First-principles data

We ran PBE0-D3(BJ)//ωB97X-D3(BJ) on the electron-induced heterolytic cleavage ScCl2I → ScCl2⁺ + I⁻ in the gas phase (remark: not checked against measurements) and found that its 0 K thermochemical limit for the reaction is 7.81 eV.

We ran B2GP-PLYP-D3(BJ)//ωB97X-D3(BJ) on the gas-phase dissociative ionization e⁻ + 1,3-C4F6 → CF2CFCCF2⁺ + F + 2 e⁻ (parent molecule: hexafluoro-1,3-butadiene) (remark: this method's mean absolute error is over its lab check's limit) and found that its 0 K thermochemical limit for the reaction is 12.87 eV.